At the DD-PBE0 on HSE06 geometries level, the C–C complex (C_O–C_O) in corundum (aluminium oxide) (charge 0, spin 1, about C1 symmetry, nucleus: Al with 3 O at 1.77 to 1.83 Å and 2 C at 1.94 to 1.98 Å, 1.94 Å from the atom with the most spin) (remark: the isotropic part lacks core polarization) shows an isotropic ²⁷Al hyperfine coupling a of -2.16 MHz and an axial ²⁷Al hyperfine coupling b (A∥ = a + 2b) of 7.04 MHz.
According to hybrid DFT (HSE06), Hg substituting for Al (Hg_Al) in w-aluminum nitride (charge +1, spin 1, about Cs symmetry, nucleus: Al with 4 N at 1.87 to 1.92 Å, 1.92 Å from the atom with the most spin) (remark: the isotropic part lacks core polarization) has an isotropic ²⁷Al hyperfine coupling a of -9.43 MHz and an axial ²⁷Al hyperfine coupling b (A∥ = a + 2b) of 0.54 MHz.
At the r²SCAN on HSE06 geometries level, Al on Zr's site next to interstitial H in monoclinic ZrO2 (P21/c) (charge +1, spin 1/2, about C1 symmetry, nucleus: Al with 6 O at 1.88 to 2.17 Å, part of the defect, 2.95 Å from the atom with the most spin) (remark: a lower, rearranged state exists; the isotropic part lacks core polarization) shows an isotropic ²⁷Al hyperfine coupling a of -0.95 MHz and an axial ²⁷Al hyperfine coupling b (A∥ = a + 2b) of 0.51 MHz.
At the hybrid DFT (HSE06) level, the W–Al complex (W_Hf–Al_Hf) in monoclinic hafnium dioxide (charge -2, spin 3/2, about C1 symmetry, nucleus: Al with 6 O at 1.86 to 2.18 Å, part of the defect, 3.79 Å from the atom with the most spin) (remark: the isotropic part lacks core polarization) shows an isotropic ²⁷Al hyperfine coupling a of 5.99 MHz and an axial ²⁷Al hyperfine coupling b (A∥ = a + 2b) of 0.49 MHz.
According to DD-PBE0 on HSE06 geometries, Al on In's site next to Mg on In's site in bixbyite In2O3 (Ia-3) (charge 0, spin 1/2, on the In site with 6 O at a mean 2.18 Å and the In site with 6 O at a mean 2.19 Å, about C1 symmetry, nucleus: Al with 6 O at 1.92 to 2.02 Å, part of the defect, 1.97 Å from the atom with the most spin) (remark: a lower, rearranged state exists; the isotropic part lacks core polarization) has an isotropic ²⁷Al hyperfine coupling a of -21.5 MHz and an axial ²⁷Al hyperfine coupling b (A∥ = a + 2b) of 0.84 MHz.
According to PBEsol on HSE06 geometries, the W–Al complex (W_Hf–Al_Zr) in HZO (Pc) (polar orthorhombic phase, Hf and Zr in alternate (001) planes, charge 0, spin 1/2, about C1 symmetry, nucleus: Al with 5 O at 1.81 to 2.06 Å, part of the defect, 3.86 Å from the atom with the most spin) (remark: the isotropic part lacks core polarization) has an isotropic ²⁷Al hyperfine coupling a of 0.22 MHz and an axial ²⁷Al hyperfine coupling b (A∥ = a + 2b) of 0.32 MHz.